r2SCAN predicts that an In atom (bonded to 6 O; 3.98 Å from the defect) at an O vacancy holding one H (charge -1; as H on metal; the missing O was bonded to 2 Ga and 1 Zn; nearest metals Ga at 1.9 Å, Zn at 2.1 Å, Ga at 2.7 Å, Ga at 3.1 Å and Zn at 3.4 Å) in amorphous InGaZnO₄ (remark: not checked against measurements; a learned potential made the glass; it may ionize in a larger cell; metals trap two of the electrons, and in HSE06 such forms are almost never as stable as charge +1; without the cell's charged background, about 0.2 eV higher per unit of positive charge; with the core hole its sign may differ) has an In 1s XPS binding energy shift (initial-state approximation) referenced to the mean of all In sites in the defect-free film of 0.21 eV and an initial-state In 1s core-level binding energy shift relative to the same atom in the defect-free structure of -0.01 eV.